Simulation summary

Calculations on CaCu3Si2Ge2O12 (#12) with PBEsol+U (remark: doubtful: it includes the strain energy of another functional's geometry) yield an energy of mixing ΔE_mix (reference states: CaCu3Ge4O12 and CaCu3Si4O12, both in space group Im-3) of 86.45 meV/atom.